DFT results

Zr₃CuO (space group Cmcm) | r²SCAN | shortest Zr–O distance: 2.28 Å | shortest Zr–Cu distance: 2.71 Å
ScRh6SiP3 (space group P-6) | r²SCAN | shortest Rh–P distance: 2.25 Å | shortest Rh–Si distance: 2.46 Å | shortest Sc–P distance: 2.88 Å
ordered In₀.₀₆₂₅Ga₀.₈₇₅Al₀.₀₆₂₅ (space group Amm2) | r²SCAN | dNN(Ga–Ga): 2.75 Å | shortest Ga–Al distance: 2.80 Å | shortest In–Ga distance: 2.88 Å
NaSc₂PaS₆ (space group R3) | r²SCAN | shortest Sc–S distance: 2.55 Å | shortest Pa–S distance: 2.64 Å | shortest Na–S distance: 2.78 Å